According to LDA, the ordered WSi$_{1.5}$Ge$_{0.5}$(010) surface [#38] (t$_{film}$ = 4.6 Å) has a vacuum work function of 4.8 eV.

At the PBE level, a (100)-oriented surface of lanthanum rhodium arsenide (LaRh$_{2}$As$_{2}$) [#129] (t$_{film}$ = 6.5 Å) shows a vacuum work function of 3.9 eV.

According to vdW-DF-C09, the Bi$_{4}$PO$_{4}$Cl(010) surface [#12] (t$_{film}$ = 5.7 Å) (remark: doubtful) has a vacuum work function of 3.6 eV.

At the LDA level, a (0001) slab of Sb (approximately 7 Å thick, with As on the outermost Sb sites) shows a vacuum work function of 5.2 eV.